formula  space group  case  functional  enthalpy of formation [eV atom⁻¹]
SnAl4Ca2Ge  Cmmm, no. 65  -  vdW-DF2  -0.20
MoCrP2  P-3m1, no. 164  1/1 SL  r2SCAN-L  -0.50